Relaxed structures from a DFT study of the reaction SiH3CH3(g) → SiH2CH3* + H* (dissociative adsorption; SiH2CH3 goes to the Si atom and H to the Ga atom) at the two atoms of one dimer (bare Si and bare Ga) on clean Si(001)-2×1

They can include metastable forms and reference structures, such as a clean host or a free molecule. Learned potentials proposed many of the starting structures, and made any amorphous part.

A slab (CGaH38Si112, net moment 1 μB), relaxed in r2SCAN+rVV10 with the first 64 atoms held:
152
Lattice="15.3748 0 0 0 15.3748 0 0 0 27.5" pbc="T T F"
H 1.922 0.789 6
H 5.766 0.789 6
H 9.609 0.789 6
H 13.453 0.789 6
H 1.922 3.055 6
H 5.766 3.055 6
H 9.609 3.055 6
H 13.453 3.055 6
H 1.922 4.633 6
H 5.766 4.633 6
H 9.609 4.633 6
H 13.453 4.633 6
H 1.922 6.899 6
H 5.766 6.899 6
H 9.609 6.899 6
H 13.453 6.899 6
H 1.922 8.476 6
H 5.766 8.476 6
H 9.609 8.476 6
H 13.453 8.476 6
H 1.922 10.742 6
H 5.766 10.742 6
H 9.609 10.742 6
H 13.453 10.742 6
H 1.922 12.32 6
H 5.766 12.32 6
H 9.609 12.32 6
H 13.453 12.32 6
H 1.922 14.586 6
H 5.766 14.586 6
H 9.609 14.586 6
H 13.453 14.586 6
Si 1.922 1.922 6.968
Si 5.766 1.922 6.968
Si 9.609 1.922 6.968
Si 13.453 1.922 6.968
Si 1.922 5.766 6.968
Si 5.766 5.766 6.968
Si 9.609 5.766 6.968
Si 13.453 5.766 6.968
Si 1.922 9.609 6.968
Si 5.766 9.609 6.968
Si 9.609 9.609 6.968
Si 13.453 9.609 6.968
Si 1.922 13.453 6.968
Si 5.766 13.453 6.968
Si 9.609 13.453 6.968
Si 13.453 13.453 6.968
Si 0 1.922 8.327
Si 3.844 1.922 8.327
Si 7.687 1.922 8.327
Si 11.531 1.922 8.327
Si 0 5.766 8.327
Si 3.844 5.766 8.327
Si 7.687 5.766 8.327
Si 11.531 5.766 8.327
Si 0 9.609 8.327
Si 3.844 9.609 8.327
Si 7.687 9.609 8.327
Si 11.531 9.609 8.327
Si 0 13.453 8.327
Si 3.844 13.453 8.327
Si 7.687 13.453 8.327
Si 11.531 13.453 8.327
Si 3.888 0.002 9.67
Si 7.648 0 9.674
Si 11.571 0 9.69
Si 15.345 0.003 9.686
Si 3.875 3.841 9.69
Si 7.651 3.84 9.693
Si 11.568 3.844 9.678
Si 15.326 3.842 9.672
Si 3.889 7.685 9.67
Si 7.662 7.691 9.689
Si 11.561 7.696 9.706
Si 15.337 7.686 9.693
Si 3.879 11.531 9.688
Si 7.653 11.529 9.695
Si 11.564 11.528 9.679
Si 15.333 11.532 9.669
Si 1.941 0.003 10.937
Si 9.6 0.018 10.943
Si 1.9 3.845 10.938
Si 9.619 3.859 10.95
Si 1.94 7.686 10.934
Si 1.906 11.53 10.937
Si 9.602 7.703 10.992
Si 9.618 11.512 10.963
Si 5.764 0.005 11.117
Si 13.463 0.017 11.143
Si 5.759 3.837 11.146
Si 13.451 3.849 11.123
Si 5.765 7.673 11.117
Si 5.762 11.524 11.149
Si 13.454 11.529 11.113
Si 13.455 7.675 11.159
Si 9.593 13.453 12.248
Si 1.917 1.923 12.266
Si 9.605 1.931 12.278
Si 1.92 5.767 12.265
Si 9.637 5.765 12.289
Si 1.927 9.607 12.262
Si 1.925 13.453 12.259
Si 9.617 9.64 12.365
Si 5.767 1.908 12.547
Si 13.444 1.941 12.549
Si 5.775 5.76 12.538
Si 5.751 9.582 12.533
Si 13.477 9.624 12.53
Si 5.747 13.469 12.526
Si 13.49 13.451 12.513
Si 13.429 5.74 12.562
Si 11.462 13.466 13.738
Si 3.737 1.805 13.795
Si 7.8 1.825 13.794
Si 0.099 2.036 13.801
Si 11.425 2.071 13.819
Si 11.423 5.623 13.831
Si 0.097 5.651 13.793
Si 3.745 5.871 13.785
Si 7.805 5.863 13.773
Si 3.738 9.483 13.799
Si 11.503 9.615 13.829
Si 0.117 9.715 13.793
Si 0.117 13.341 13.797
Si 3.734 13.56 13.794
Si 7.77 13.563 13.766
Si 7.714 9.389 13.862
Si 0.979 0.005 14.53
Si 10.523 0.065 14.513
Si 2.863 3.842 14.521
Si 0.983 7.676 14.528
Si 2.868 11.521 14.525
Si 8.468 11.472 14.514
Si 8.606 3.85 14.687
Ga 10.506 7.632 14.743
Si 10.76 11.552 14.851
Si 8.305 15.366 15.244
Si 0.644 3.846 15.252
Si 10.92 3.836 15.321
Si 3.21 7.672 15.257
Si 0.644 11.526 15.253
Si 3.204 15.37 15.256
Si 8.14 7.608 15.352
H 5.762 4.899 16.043
H 5.708 1.85 16.43
H 7.943 3.878 16.356
Si 6.545 4.098 17.009
C 5.823 2.429 17.349
H 4.831 2.543 17.795
H 6.445 1.853 18.035
H 6.883 4.88 18.219
